Computed values

LAK on r2SCAN geometries gives an O atom (bonded to 3 In and 1 Zn; 3.40 Å from the defect) at interstitial H (charge -1; as a hydroxyl; nearest metals In at 2.5 Å, In at 2.5 Å, In at 2.7 Å, Zn at 2.8 Å and Zn at 2.8 Å) in a-InGaZnO4 (cooling rate 3 K/ps) (remark: such values missed their lab check; a learned potential made the glass; it may ionize in a larger cell; metals trap two of the electrons, and in HSE06 such forms are almost never as stable as charge +1; includes a lasting rearrangement of the glass) a ¹⁷O NMR quadrupolar coupling parameter C_Q of 1.85 MHz.